DFT results

zinc-blende Ge0.5Si0.5, Se-on-Ge substitution (SeGe), modeled as ordered, q = +2 defects at 1E20/cm³, no phonon scattering by electrons or holes; PBEsol (partly with r2SCAN force constants) + T-matrix and Boltzmann transport (remark: the same calculation in r2SCAN missed its lab check on dopants that give free carriers; from a small supercell, whose images affect the defect strongly; the real, disordered material conducts heat much less well); κL reduction at 300 K 22 %; Δ(1/κ) at 300 K 2.7 m K/kW
amorphous SiO2 containing one OH for every six silicon atoms (simulated as Si36O75H6), one HCl molecule, lowest-energy site in one cell, centered 2.8 Å from the nearest atom of the pristine glass, shortest contact H–O 1.86 Å; r2SCAN on r2SCAN+rVV10 geometries (remark: not checked against measurements; the glass is a bond-switching model); E_sol (vs. free gas, < 0 if bound) -0.23 eV